formula & space group & case & functional & remark & n-type PF_max [μW/(cm K²)] \\
\hline
InAl4Sb5 & I-4 & carriers: electrons & a model fitted to full electron-phonon transport (PBEsol, on bands fitted to HSE06's, with spin-orbit coupling) & - & 61 \\
BeGa2SnAs4 & I-4 & carriers: electrons & a model fitted to full electron-phonon transport (PBEsol, on bands fitted to HSE06's, with spin-orbit coupling) & not converged & 38 \\
aluminium monotelluride & R$\bar{3}$m, No. 166 & carriers: electrons & a model fitted to full electron-phonon transport (PBEsol, on bands fitted to HSE06's, with spin-orbit coupling) & - & 17 \\